Computed values

Calculations on a surface Mo atom (bonded to 10 Mo, and to Si of the adsorbate; level with the adsorbate-free surface's top heavy atom; one of 2 alike) beside reacted SiH3 (split into SiH (on Mo) and 2 × H (on Mo)) on uncovered (110) face of molybdenum (coverage 0.89 per nm²) with PBEsol ΔSCF on r2SCAN+rVV10 geometries (remark: its lab check passed, but had no case like this; other products may be lower) yield a Mo 3d5/2 BE (vs. EF, one-point calibration to experiment) of 227.60 eV and a Mo 3d5/2 CLS relative to the substrate component of -0.30 eV. With RPBE ΔSCF on r2SCAN+rVV10 geometries, we obtain for a Mo atom (in Cl3Mo; bonded to 3 Cl, and to 4 Cu of the surface) of the adsorbed product of the step MoCl4* → MoCl3* + Cl* (earlier: MoCl5 dissociates at its bond to Cl) on uncovered (111) face of copper (coverage 1.14 per nm²) (remark: its lab check passed, but had no case like this; its calibration, in a metal, may not carry over; the product may have lower forms; about the mean of a spin-split line; less sure for a transition metal in a compound) a Mo 3d5/2 BE (vs. EF, one-point calibration to experiment) of 227.99 eV. Calculations on a Mo atom (bonded to 3 O at 2.18 to 2.40 Å and 7 Mo at 2.63 to 3.29 Å; 3.1 Å from the defect's centre; in the electrode's outer plane) at La on Mo's site (0.6 Å outside the electrode's outer plane) in a stack of Mo(110)/amorphous Al2O3/Mo(110) with an excess of 6.2 O atoms nm⁻² with LAK ΔSCF on r2SCAN geometries (remark: atoms' shifts narrowly missed their lab check; one small model of the interface; the stack has a lower, rebuilt form) yield a Fermi-level-referenced Mo 3d5/2 binding energy (calibrated with one measured line) of 228.12 eV and a shift in the molybdenum 3d binding energy from its average in the interior of the electrode in the structure without the defect of 0.01 eV.